DFT results

According to r2SCAN-D4//ωB97X-D3(BJ), electron-attachment-induced NH2 loss from gas-phase BH2(NH2) giving BH2⁻ (remark: not checked against measurements; a ground state's spin is unsure) has an Eth (thermochemical, 0 K) of 5.29 eV.
According to LC-ωPBE-D3(BJ)/SMD//B3LYP-D4, the reaction Ga(OH)2(H2O)-NHGa(OH)2(H2O) + CH3COOH (aq, Ga-N cleavage, GaN cluster model) (3 further explicit waters, etchant at 1 mol/L, a path on which the metal first binds the new group) (remark: this method missed its lab check; the metal has fewer neighbors than in many solids, so may react far more easily than its film; the metal may hold too few waters; ωB97M-V's barriers on metals are below measured ones; forms with a further bridge, which can be much lower, were left out) has a Gibbs free energy barrier at 25 °C (largest rise from the reactants or any preceding minimum) of 48.9 kJ mol⁻¹ and a log10 k (Eyring, per bond, k in s⁻¹, 25 °C, 1 M etchant) of 4.2.
At the HSE06-D3(BJ)//r2SCAN+rVV10 with a ωB97M-V cluster correction level, the etch step (*GeH)(*Si)2SiH + HCl(g) → (*GeH)(*Si)SiHCl + *SiH (HCl breaking the Si-Si back bond) on Si0.5Ge0.5(100)-(2×1):H (one H per dimer atom) (at the Si that starts bonded to H at 1.49, Si at 2.35, Si at 2.36 and Ge at 2.46 Å, whose 2.36 Å bond breaks, 1.22 nm² cell) (remark: not checked against measurements; one random arrangement of the alloy) shows an energy change on adsorption of the intact reactant (negative if bound) of -0.19 eV and an energy of reaction (infinitely separated reactants to product) of -0.40 eV.
At the DFT (LDA) level, the intermediate structure of antiparallel bilayer SnS2 halfway between its AbC-AcB and AbC-BaC states (under a vertical pressure of 4 GPa, sites lettered from the bottom, anions in capitals) (remark: not checked against measurements) shows an energy (enthalpy) measured from the AbC AcB registry of 63.14 meV per unit cell and a van der Waals gap (distance between facing atomic planes) of 2.528 angstrom.
According to DFT (r2SCAN), an In atom (bonded to 5 O; 2.68 Å from the defect) at an O vacancy holding two H (charge +2; as one H on metal and a hydroxyl; the missing O was bonded to 4 In; nearest metals In at 2.1 Å, In at 2.2 Å, In at 2.7 Å, In at 3.1 Å and In at 3.5 Å) in a-InZnO (In:Zn = 2:1) (remark: not checked against measurements; a learned potential made the glass; without the cell's charged background, about 0.2 eV higher per unit of positive charge; with the core hole its sign may differ) has an initial-state In 1s binding energy relative to the average for indium in the defect-free film of 0.31 eV and an initial-state ΔBE(In 1s) vs. the same atom without the defect of 0.36 eV.
At the hybrid DFT (HSE06) level, interstitial C in beta-Si3N4 (P63/m) (charge -1, spin 1/2, about Cs symmetry, nucleus: Si with 5 N at 1.76 to 1.94 Å, 1.9 Å from the atom with the most spin) (remark: the isotropic part lacks core polarization) shows a Si-29 contact hyperfine constant of 23.4 MHz and an anisotropic HF interaction constant b for ²⁹Si (defined by A∥ = a + 2b) of 0.28 MHz.
At the hybrid DFT (HSE06) level, N on O's site next to Si on In's site in bixbyite In2O3 (Ia-3) (charge +3, spin 1/2, on the In site with 6 O at a mean 2.19 Å, about C1 symmetry, nucleus: In with 5 O at 2.09 to 2.31 Å, 3.56 Å from the atom with the most spin) (remark: the isotropic part lacks core polarization) shows a ¹¹⁵In isotropic hyperfine constant of -16.5 MHz and a b(¹¹⁵In) (A∥ = a + 2b) of -0.14 MHz.
At the PBEsol on HSE06 geometries level, W on In's site next to a vacancy of In in InGaZnO4 (P2/m) (Ga and Zn ordered in rows, charge +2, spin 1, on the In site with 6 O at a mean 2.19 Å and the In site with 6 O at a mean 2.19 Å, about C2 symmetry, nucleus: In with 6 O at 2.13 to 2.21 Å, 2.19 Å from the atom with the most spin) shows a ¹¹⁵In nuclear quadrupole coupling constant of 162 MHz and a net unpaired spin inside the atomic Voronoi polyhedron of -0.008 electrons.
According to HSE06+rVV10 on r2SCAN+rVV10 geometries, one Pd atom on a substrate-free InSe single layer with an isolated Se vacancy in the uppermost Se plane (where it lands from above, in a periodic sheet of 63 atoms) has an absolute HOMO level on the vacuum scale, atom side of -6.29 eV and a lowest unoccupied level relative to vacuum on the atom side of -3.88 eV.
At the DFT (r2SCAN) level, an In atom (bonded to 4 O; 3.94 Å from the defect) at an O vacancy holding one H (charge +1; as H on metal; the missing O was bonded to 4 In and 1 Zn; nearest metals Zn at 1.9 Å, In at 2.4 Å, In at 2.6 Å, In at 2.8 Å and In at 2.8 Å) in a-InZnO (In:Zn = 5:1) (remark: not checked against measurements; a learned potential made the glass; without the cell's charged background, about 0.2 eV higher per unit of positive charge; with the core hole its sign may differ) shows an initial-state In 1s binding energy relative to the average for indium in the defect-free film of 0.25 eV and an initial-state ΔBE(In 1s) vs. the same atom without the defect of 0.10 eV.
At the ωB97M-V//r2SCAN+rVV10 level, the reaction Ga* + 3 F* + 2 HCl(g) → Ga vacancy + GaFCl2(g) + 2 HF(g) at a top Ga atom (originally bonded to 3 F and 2 O) on F-terminated β-Ga2O3(010) (11.6 F/nm²) (1.37 nm² cell) (remark: r2SCAN+rVV10 missed its lab check on which materials etch; the surface is metastable, as it has a lower form) shows a net reaction energy per atom removed of 4.08 eV.
According to LAK on r2SCAN geometries, an In atom (bonded to 5 O; 3.27 Å from the defect) at interstitial H (charge -1; as a hydroxyl; nearest metals Zn at 2.2 Å, Zn at 2.4 Å, Zn at 2.4 Å, In at 2.6 Å and Zn at 2.7 Å) in a-InZnO (In:Zn = 1:3) (remark: such values missed their lab check, which had only other elements; a learned potential made the glass; it may ionize in a larger cell; metals trap two of the electrons, and in HSE06 such forms are almost never as stable as charge +1; includes a lasting rearrangement of the glass) has a QCC C_Q for In-115 of 191 MHz.
At the r2SCAN+rVV10 level, a shorted capacitor of tetragonal (P4mm) BaTiO3 (001) between Ni-ended NiAl(001) electrodes (17 cation planes thick, ending in TiO2, CsCl-type NiAl strained to fit the film, abrupt single-domain model, planes counted from the interface that the polarization points away from) (remark: not checked against measurements) shows a LDOS at EF (cation plane 13) of 0.29 per eV per cation, a LDOS at EF (cation plane 14) of 0.0044 per eV per cation, a LDOS at EF (cation plane 15) of 0.38 per eV per cation, a LDOS at EF (cation plane 16) of 0.0082 per eV per cation and a LDOS at EF (cation plane 17) of 0.39 per eV per cation.
At the r2SCAN-D4//ωB97X-D3(BJ) level, gaseous Zr(OMe)4(CO) (name: carbonyltetramethoxozirconium) (remark: not checked against measurements) shows a vertical ionisation energy (VIE) of 8.49 eV, an adiabatic ionization potential of 8.26 eV, an adiabatic electron affinity EA_ad of 0.71 eV and an anion VDE of 1.69 eV.
At the r2SCAN+rVV10 level, w-GaN:Sc with Sc at 58.3% of cation sites (stress-free, one quasi-random Sc28Ga20N48 cell, lowest unconstrained path found for polarization reversal in 48 formula units) shows a cell volume per cation at the saddle point of 24.91 Å^3, a lattice parameter ratio c/a of the transition-state structure of 1.317 and a calculated energy gap (at the transition state) of 1.80 eV.
According to HSE06 (relaxed in HSE06), the O-site N dopant in amorphous InGaZnO (In/Ga/Zn = 5/1/3) (at an O site originally bonded to Zn at 1.99 Å, In at 2.05 Å, In at 2.09 Å) (remark: a learned potential made the glass; not checked against measurements, and a related check on crystals missed; the RPA puts such levels lower in energy; one site in one model) has a (1+/1-) defect level below the bottom of the conduction band of 0.53 eV.